DFT results

Task: estimate the RPBE//rev-vdW-DF2 result for the conversion of adsorbed CH₃OH and adsorbed bromine into adsorbed CH₃O and adsorbed HBr on Mo(110).
Answer: E_TS − E_IS, with the reactants adsorbed separately as the initial state 1.54 eV

Q: What does optB88-vdW//rev-vdW-DF2 give for the reaction Ru(PhEt)* + O* → Ru(cyclo[C(CH2CH2)CHCHCHCHCH])* + OH* on Ru(10-15) (PhEt: ethylbenzene) (remark: the same calculation in rev-vdW-DF2 missed its lab check)?
A: The E_TS − E_IS, with the reactants adsorbed separately as the initial state is 1.86 eV.

Q: What does optB88-vdW//rev-vdW-DF2 give for Al(CH₃)₂(a) + RhCl₃(a) → Al(CH₃)₂Cl(a) + RhCl₂(a) on a Rh(111) surface (remark: the same calculation in rev-vdW-DF2 missed its lab check; close to its periodic image, so may depend on the cell's size; only an estimate, as no saddle converged)?
A: The E_TS − E_IS, with the reactants adsorbed separately as the initial state is 0.02 eV.

Q: What does r2SCAN+rVV10//rev-vdW-DF2 give for the reaction CH3CH* + O* → CH2CH* + OH* on Ir(111) (remark: the same calculation in rev-vdW-DF2 missed its lab check)?
A: The E_TS − E_IS, with the reactants adsorbed separately as the initial state is 1.10 eV.

Q: What does optB88-vdW//rev-vdW-DF2 give for the reaction H2* + Br* → HBr* + H* on Si-terminated hexagonal MoSi2(10-11) (remark: the same calculation in rev-vdW-DF2 missed its lab check; the surface itself rearranges; DFT didn't follow the whole path)?
A: The E_TS − E_IS, with the reactants adsorbed separately as the initial state is 1.32 eV.

Q: What does RPBE//rev-vdW-DF2 give for the reaction ScCp2* + H* → Sc(Cp)* + CpH* on Al/Sc-terminated Al3Sc(111) (remark: only an estimate, as no saddle converged)?
A: The E_TS − E_IS, with the reactants adsorbed separately as the initial state is 1.24 eV.

Q: What does RPBE//rev-vdW-DF2 give for the reaction Al(CH3CH(CH2)CH3)3* + TiCpCl3* → Al(CH3CH(CH2)CH3)3Cl* + TiCpCl2* on Al-terminated Al3Ti(110) (remark: only an estimate, as no saddle converged)?
A: The E_TS − E_IS, with the reactants adsorbed separately as the initial state is 0.75 eV.

Q: What does optB88-vdW//rev-vdW-DF2 give for the reaction TiBr2* + H* → TiBr* + HBr* on Si-terminated C49-TiSi2(021) (axes a < c < b) (remark: the same calculation in rev-vdW-DF2 missed its lab check)?
A: The E_TS − E_IS, with the reactants adsorbed separately as the initial state is 1.52 eV.

Q: What does rev-vdW-DF2 give for the reaction of Al(CH₃CH(CH₂)CH₃)2* with TaF₅* to form Al(CH₃CH(CH₂)CH₃)2F* and TaF₄* on Al-terminated Al₃Ta(110) (remark: this method missed its lab check)?
A: The E_TS − E_IS, with the reactants adsorbed separately as the initial state is 0.01 eV.

Task: estimate the RPBE//rev-vdW-DF2 result for H₂O* + Cl* -> HCl* + OH* on Al/Rh-terminated RhAl (110).
Answer: E_TS − E_IS, with the reactants adsorbed separately as the initial state 0.93 eV

Task: estimate the r2SCAN+rVV10//rev-vdW-DF2 result for the conversion of adsorbed CHNC(CH₃)NC and adsorbed oxygen into adsorbed CNC(CH₃)NC and adsorbed OH on Ni(111) (remark: the same calculation in rev-vdW-DF2 missed its lab check).
Answer: E_TS − E_IS, with the reactants adsorbed separately as the initial state 1.01 eV